DFT results

RP-type layered perovskite Sr4Zr3O10, P21/c, zero stress, ideal RP cell axes, a ≤ b by LDA (remark: the same calculation in r2SCAN+rVV10 missed its lab check; the Ruddlesden-Popper cell can't hold tilts that may lower it) → soft-mode wavenumber along a 144 cm⁻¹, polar soft-mode frequency ω_SM along b 144 cm⁻¹, soft-mode frequency along the c axis 156 cm⁻¹, relative weight of the soft mode in the phonon part of the permittivity (E ∥ a) 0.15, relative weight of the soft mode in the phonon part of the permittivity (E ∥ b) 0.15, fraction of the c-axis ionic permittivity due to the soft mode 0.20
thermal atomic layer deposition of RhAl from Rh(CH2CHCH2)(CO)2, followed by AlI3 and then H2, on the mixed Al/Rh-terminated RhAl(110) surface, doses: 10 Pa for 2 s then 100 Pa for 10 s then 100 Pa for 10 s, with 5 s purges by a mean-field microkinetic model on RPBE//rev-vdW-DF2 (worse than guessing on published processes) (remark: this model missed its lab check; the model has no sink for the precursor's carbon, so any that stays limits growth; no sign that the precursor is stable) → maximum deposition temperature within the ALD window, scanned from 50 to 400 °C 400 °C
amorphous mixed oxide of indium, gallium and zinc in the atomic proportions 2:2:1, O atom (bonded to 2 In, 1 Ga and 1 Zn; 2.89 Å from the defect) at interstitial H (charge +1; as a hydroxyl; nearest metals Zn at 2.5 Å, Zn at 2.6 Å, Ga at 2.7 Å, In at 2.7 Å and In at 2.9 Å) by LAK on r2SCAN geometries (remark: such values missed their lab check; a learned potential made the glass) → ¹⁷O quadrupole coupling constant (C_Q) -2.11 MHz
Ni(dmap)2 adsorbed on Al/Ni-terminated NiAl(110), dmap: 1-dimethylamino-2-propoxide by RPBE//rev-vdW-DF2 (remark: the same calculation in rev-vdW-DF2 missed its lab check) → binding energy to the surface (negative if bound) -0.29 eV, formation energy with Ni(s), CH4(g), H2O(g), NH3(g) and H2(g) as reference species 12.29 eV
pristine (010) facet of Pnma NiSi (smallest lattice constant b), intact adsorbed PH3, adsorbate coverage of 0.89 per nm² by r2SCAN on r2SCAN+rVV10 geometries (remark: the thin slab distorts; the surface is metastable, as it has a lower form; at best metastable, as a reacted form is lower) → work function of the adsorbate-covered surface 4.22 eV
precursor complex in the gas-phase ligand metathesis of MoO2Cl2 with BH3 giving MoH(O)2Cl and BH2Cl, total electron spin 0 by PBE0-D3(BJ)//ωB97X-D3(BJ) (remark: not checked against measurements) → enthalpy at 298 K with respect to the infinitely separated reactants -92.6 kJ/mol
gas-phase reaction VO(OtBu)3 → VO(OtBu)2 + OtBu by PBE0-D3(BJ) (remark: not checked against measurements) → bond dissociation enthalpy (BDE) at 298 K 351.8 kJ/mol, reaction entropy at 298 K and 1 bar 240 J/(mol K)
amorphous InGaZnO4 with 6.9 OH per nm², surface O atom (bonded to Ga, and to W of the adsorbate; 0.5 Å below the adsorbate-free surface's top heavy atom) beside the adsorbed product of the step O-H* + WF6 → O-WF5* + HF, coverage 0.86 per nm² by HSE06 ΔSCF on r2SCAN+rVV10 geometries (remark: its lab check passed, but had no case like this; one small patch, and a learned potential made the glass; the surface is metastable, as it has a lower form; the product may have lower forms) → O 1s binding energy (referenced to the vacuum level of the adsorbate-free surface, calibrated to one measured line) 536.76 eV, O 1s BE shift from the substrate signal 2.23 eV